DFT results

Calculations on 3-fold VO beside both dopants in (Zr, Sc) co-doped polar HfO2 with Δμ(O) = −2 eV with r2SCAN (Freysoldt) yield a trap depth Et for the first electron of 2.01 eV, an ionic relaxation energy for the first excess electron of 0.986 eV and an E_binding of 0.676 eV.